Computed values

the SrZr4CN4(0001) surface (R-3m, rhombohedral) was studied in r2SCAN (remark: on (0001), with the saddle 0.50 eV below the gas), where its ΔE‡_diss from NH3(g) (r²SCAN) equals 0.00 eV. the YMnSi(001) surface (P4/nmm, tetragonal) was studied in r2SCAN (remark: on (001), N next to Y, H to Si and Y), where its ΔE‡_diss from NH3(g) (r²SCAN) equals 0.02 eV, its DFT-r2SCAN reaction barrier for NH3 dissociation from the adsorbed molecular precursor equals 0.95 eV and its r²SCAN transition state energy for dissociative chemisorption of NH3 equals 0.02 eV. Within r2SCAN, the CaGa2AlAs3(11-20) surface (R3m, rhombohedral) (remark: on (11−20), with the saddle 0.22 eV below the gas) is found to have a ΔE‡_diss from NH3(g) (r²SCAN) of 0.00 eV. the Sm2HfN3(131) surface (C2/c, monoclinic) was studied in r2SCAN (remark: on (131), with the saddle 0.49 eV below the gas), where its ΔE‡_diss from NH3(g) (r²SCAN) equals 0.00 eV. the Ti5TaC6(131) surface (C2/m, monoclinic) was studied in r2SCAN (remark: on (131), N next to Ti, H to C and Ti), where its ΔE‡_diss from NH3(g) (r²SCAN) equals 0.34 eV, its DFT-r2SCAN reaction barrier for NH3 dissociation from the adsorbed molecular precursor equals 1.25 eV and its r²SCAN transition state energy for dissociative chemisorption of NH3 equals 0.34 eV. Within r2SCAN, the MgMnSi(001) surface (P4/nmm, tetragonal) (remark: on (001), N next to Mg, H to Si) is found to have a ΔE‡_diss from NH3(g) (r²SCAN) of 0.12 eV, a DFT-r2SCAN reaction barrier for NH3 dissociation from the adsorbed molecular precursor of 1.13 eV, a r²SCAN transition state energy for dissociative chemisorption of NH3 of 0.12 eV and an adsorption energy ΔE_ads of NH3 dissociated into neighboring fragments, calculated with r2SCAN of -0.15 eV. the Sr5CuIn2(211) surface (Ima2, orthorhombic) was studied in r2SCAN (remark: on the first side of (211), with the saddle 0.03 eV below the gas), where its ΔE‡_diss from NH3(g) (r²SCAN) equals 0.00 eV. The (100) surface of LuNi4Sn (F-43m) was studied in r2SCAN (remark: on (100), with the saddle 0.35 eV below the gas), where its ΔE‡_diss from NH3(g) (r²SCAN) equals 0.00 eV.